Simulation summary

As₂Se₃ (arsenic(III) selenide) in C2/m, substitutional Er impurity at the As site, 4i lattice site, nearest-neighbour shell of 6 Se atoms, mean separation 2.68 Å by DD-RSH-CAM (remark: this charge state isn't settled) -> distance from the Er atom to its nearest neighbour, Se (charge 0) 2.79 Å, displacement of the Er atom from the lattice site (charge 0) 0.18 Å, distance from the Er atom to its nearest neighbour, Se (charge -2) 2.78 Å, displacement of the Er atom from the lattice site (charge -2) 0.21 Å